Simulation summary

| Crystal | Space group | System | Method | Remark | Result |
|---|---|---|---|---|---|
| NbWCN | P4/mmm | - | DFT-PBEsol | - | energy of formation -0.37 eV per atom |
| ordered WS₁.₅Se₀.₅ | P6̄m2 | P-6m2 order with 20% unlike pairs | revPBE | doubtful: it includes the strain energy of another functional's geometry | energy relative to the P3m1 order 0.695 meV/atom |
| ZrHfGe₂O₈ | P2 | +1% biaxial strain in the (100) plane | DFT (LDA) | - | calculated smallest direct gap 3.517 eV |
| GeSi₂O₆ | C2 | -1.2% uniaxial strain along [001] | PET-OMAD-S (machine-learned potential) | - | energy relative to the unstrained cell 0.491 meV/atom; uniaxial stress, positive in tension -1.033 GPa |